Simulation summary

r2SCAN gives YDy2K3O6 [C2/m, #12] a mean atomic volume of 16.0 Å^3/atom.